Calculated properties

When a Ga atom (bonded to 4 O; to 5 O without the defect; 2.36 Å from the defect) at an O vacancy holding one H (charge +1; as H on metal; the missing O was bonded to 1 In and 3 Ga; nearest metals Ga at 2.0 Å, In at 2.3 Å, Ga at 2.4 Å, Ga at 2.9 Å and In at 3.6 Å) in amorphous indium-gallium oxide (1:5 In:Ga) is calculated with DFT (r2SCAN) (remark: such values missed their lab check; a learned potential made the glass), the ⁷¹Ga QCC (C_Q) is 22.5 MHz and the asymmetry parameter of the nuclear quadrupole interaction is 0.23.

We ran a collision-limit estimate on CCSD(T)//PBE0-D3(BJ) on the gas-phase reaction AsCl2(SH) → AsCl2 + SH (remark: not checked against measurements) and found that its upper-limit estimate of log10(k_∞ / s⁻¹) at T = 200 °C is -9.0, its upper-limit estimate of log10(k_∞ / s⁻¹) at T = 300 °C is -4.5 and its upper-limit estimate of log10(k_∞ / s⁻¹) at T = 400 °C is -1.3.